We ran transition-state theory on optB88-vdW//r2SCAN+rVV10 on the reaction O-H* + HfCpCl3 → O-HfCl3* + CpH (HfCpCl3 = trichloro(cyclopentadienyl)hafnium) at a full inhibitor layer of acetylacetone (enol) (bound by Hacac + OH* → C5H7O2* + H2O; 3.3 per nm²) on amorphous HfO2 with 6.7 OH per 100 Å² of surface (in-plane cell area 1.19 nm², pressure of the gas 10 Pa) (remark: not checked against measurements; a surface atom is drawn up, over an unknown barrier; an unconfirmed saddle; one patch of a glass that a learned potential made; with estimated vibrations) and found that its base-10 logarithm of the unimolecular rate constant from the adsorbed state in s⁻¹ at 250 °C is -7.6.
We ran transition-state theory on r2SCAN+rVV10 on the reaction Mo(MeCp)(CO)2(NO) → O* + C8H7MoNO2* (Mo(MeCp)(CO)2(NO) = dicarbonyl(methylcyclopentadienyl)(nitrosyl)molybdenum) at a full inhibitor layer of aniline (bound by aniline → C6H6N* + ½ H2; 4.5 per nm²), less one molecule per cell, on bare TiN(100) slab (in-plane cell area 1.78 nm², pressure of the gas 10 Pa) (remark: not checked against measurements; from a constrained structure, not a true saddle; other bonds change too; the top may be a constrained point on the way into the layer; with estimated vibrations) and found that its common logarithm of the rate coefficient for the reverse process (per second) at 250 °C is -18.8.
We ran transition-state theory on r2SCAN+rVV10 on the reaction Ru(EtCp)(dmpd) → C14H19Ru* + H* (by C-H scission; Ru(EtCp)(dmpd) = (2,4-dimethylpentadienyl)(ethylcyclopentadienyl)ruthenium) at a full inhibitor layer of 3-hexyne (bound by hexyne → C6H9* + ½ H2; 2.7 per nm²), less one molecule per cell, on bare Cu(111) (1.48 nm² cell, gas at 10 Pa) (remark: not checked against measurements; an unconfirmed saddle; the inhibitors move aside, over an unknown barrier; with estimated vibrations) and found that its Arrhenius activation energy referenced to the adsorbed state at 250 °C is 1.39 eV, its log₁₀ of the Arrhenius prefactor for the surface reaction starting from the adsorbed state, in s⁻¹, at 250 °C is 14.1, its base-10 logarithm of the unimolecular rate constant from the adsorbed state in s⁻¹ at 250 °C is 0.7, its common logarithm of the rate coefficient for the reverse process (per second) at 250 °C is 5.8 and its log10 γ (γ = reaction probability per collision) at 250 °C is -10.2.
When bis(hexafluoroacetylacetonato)copper adsorbed on amorphous SiO2 with 4.1 OH per nm² (2.90 nm² cell) is calculated with r2SCAN+rVV10 (remark: not checked against measurements; one patch of a glass that a learned potential made; the slab has a lower form), the molecular ΔE_ads (negative for binding) is -1.41 eV.
When H2O adsorbed on a full inhibitor layer of (dimethylamino)dimethyl(octyl)silane (bound by SiMe2(nOct)(NMe2) → SiC11H26N* + CH3*; 1.3 per nm²) on pristine W(110) (in-plane cell area 1.48 nm²) is calculated with optB88-vdW//r2SCAN+rVV10 (remark: r2SCAN+rVV10 missed its lab check on layers' densities and losses), the molecular ΔE_ads (negative for binding) is -0.21 eV.
We ran rev-vdW-DF2//r2SCAN+rVV10 on the reaction [C6H6N]H* + Ru(EtCp)2 → [C6H6N]Ru(EtCp)* + EtCpH (Ru(EtCp)2 = bis(ethylcyclopentadienyl)ruthenium) at a full inhibitor layer of aniline (bound by aniline → C6H6N* + ½ H2; 4.0 per nm²), less one molecule per cell, on Ru(0001) with O adatoms occupying 25% of the hcp hollow sites in a (2×2) array (in-plane cell area 1.76 nm²) (remark: not checked against measurements) and found that its apparent activation energy relative to the separated reactants is 1.67 eV, its activation barrier from the adsorbed state is 2.32 eV, its reaction energy from the separated reactants to the adsorbed products is 1.02 eV and its overall reaction energy, separated reactants to separated products is 1.58 eV.
We ran r2SCAN+rVV10 on the reaction HfCl4 → HfCl3* + Cl* at a full inhibitor layer of aniline (bound by aniline → C6H6N* + H*; 2.7 per nm²), less one molecule per cell, on adsorbate-free amorphous Al2O3 (in-plane cell area 1.11 nm²) (remark: one patch of a glass that a learned potential made) and found that its length of the reacting Hf–Cl bond in the transition-state structure is 3.73 Å, its length of the reacting Hf–O bond in the transition-state structure is 2.00 Å and its length of the reacting Cl–Al bond in the transition-state structure is 2.23 Å.
When the reaction Ru(cymene)(chd·H)* + H2 → RuH(cymene)(chd·H)* + H* (with that H on an atom that held the fragment, and then RuC16H24 leaves to the gas) on O-Ru(cymene)(chd·H)*-decorated amorphous TiO2 (4.1 OH per nm²), made by O-H* + Ru(cymene)(chd) → O-Ru(cymene)(chd·H)* (in-plane cell area 1.46 nm²) is calculated with r2SCAN+rVV10 (remark: one patch of a glass that a learned potential made), the bond distance of the new H-O bond in the final state is 0.99 Å and the bond distance of the new Ru-H bond in the final state is 1.60 Å.